Lu4C2SbAs in No. 187 / r2SCAN / mean density of states in a window of roughly ±0.2 eV centred on E_F 0.248 states/eV per atom
GaAlO2 in R-3m / r2SCAN+D4 / mean density of states in a window of roughly ±0.2 eV centred on E_F 0.008 states/eV per atom
LaCuBi2 in P4/nmm / vdW-DF-cx (remark: doubtful) / mean density of states in a window of roughly ±0.2 eV centred on E_F 0.369 states/eV per atom
MgAg2SnSe4 in P-42m, +3% uniaxial strain along [001] / LDA / mean density of states in a window of roughly ±0.2 eV centred on E_F 0.141 states/eV per atom
Ta2V2CN in Pm / HSE06 / mean density of states in a window of roughly ±0.2 eV centred on E_F 0.410 states/eV per atom
MgHfAgZn in F-43m / PBEsol / mean density of states in a window of roughly ±0.2 eV centred on E_F 0.397 states/eV per atom / mean carrier speed at the Fermi energy 6.452 10⁵ m/s / arithmetic mean of the Voigt and Reuss shear moduli 43.95 GPa / VRH Young's modulus 115.2 GPa / elastic stiffness coefficient c11 131.8 GPa / elastic stiffness coefficient c12 86.52 GPa
ordered Hg0.5Zn0.5PbAs2 in No. 82 / rSCAN / mean density of states in a window of roughly ±0.2 eV centred on E_F 0.071 states/eV per atom
Lu2ScInO in P4/mmm, on the lattice of Y2ScInO / OFR2 / mean density of states in a window of roughly ±0.2 eV centred on E_F 0.781 states/eV per atom
Nb3B4 in Immm, -0.8% biaxial strain in the (100) plane / r2SCAN+SOC / mean density of states in a window of roughly ±0.2 eV centred on E_F 0.275 states/eV per atom / strain energy 2.647 meV/atom / avg. in-plane stress (+ = tension) -5.168 GPa
Y2CrN in No. 166, biaxial ε_∥ = +3%, (0001) plane / HSE06 / mean density of states in a window of roughly ±0.2 eV centred on E_F 0.282 states/eV per atom / spin polarization around the Fermi energy 8.27 % / maximum atom-resolved spin moment 4.394 Bohr magnetons / strain energy 21.07 meV/atom / avg. in-plane stress (+ = tension) 5.289 GPa
Cu2Au2Ag in No. 15, biaxial ε_∥ = +0.75%, (001) plane / HSE06 / mean density of states in a window of roughly ±0.2 eV centred on E_F 0.229 states/eV per atom / strain energy 0.898 meV/atom / avg. in-plane stress (+ = tension) 1.165 GPa
Ba2AgCuAl6 in No. 166 / PBEsol / mean density of states in a window of roughly ±0.2 eV centred on E_F 0.364 states/eV per atom / arithmetic mean of the Voigt and Reuss shear moduli 29.69 GPa / VRH Young's modulus 75.76 GPa / elastic stiffness coefficient c11 109.1 GPa / elastic stiffness coefficient c12 37.38 GPa / elastic stiffness coefficient c13 28.69 GPa
Ti3Zn2Ga in No. 123 / HSE06 / mean density of states in a window of roughly ±0.2 eV centred on E_F 0.672 states/eV per atom
TaAu in No. 129 / AM05 / mean density of states in a window of roughly ±0.2 eV centred on E_F 0.779 states/eV per atom / mean carrier speed at the Fermi energy 5.085 10⁵ m/s
Nb2VMn3 in No. 123, biaxial ε_∥ = +3%, (110) plane / SOGGA / mean density of states in a window of roughly ±0.2 eV centred on E_F 0.420 states/eV per atom / strain energy 25.28 meV/atom / avg. in-plane stress (+ = tension) 9.754 GPa
YbNi2Si2 in No. 139 / HSE06 / mean density of states in a window of roughly ±0.2 eV centred on E_F 0.487 states/eV per atom